First-principles data

[r2SCAN+rVV10] rhombohedral NaSnS2 in R-3m: volume = 21.6 Å³ per atom
[Boltzmann equation in r2SCAN+rVV10, with S's mass set to 79] tetragonal Mg2HgCdS4 in I-42m, temperature: 300, mass of: S, mass: 79.0: mean lattice thermal conductivity at 300 K by the Boltzmann equation in r2SCAN, with one element's mass changed = 2.46 W/(m K), lattice thermal conductivity in its best direction at 300 K by the Boltzmann equation in r2SCAN, with one element's mass changed = 2.89 W/(m K), lattice thermal conductivity in its worst direction at 300 K by the Boltzmann equation in r2SCAN, with one element's mass changed = 1.60 W/(m K), ratio of the best direction's lattice thermal conductivity to the worst's at 300 K by the Boltzmann equation in r2SCAN, with one element's mass changed = 1.81, mean lattice thermal conductivity with one isotope of each element at 300 K by the Boltzmann equation in r2SCAN, with one element's mass changed = 2.49 W/(m K), mean width of the phonons, as a share of their frequency, at 300 K by the Boltzmann equation in r2SCAN, with one element's mass changed = 2.13 %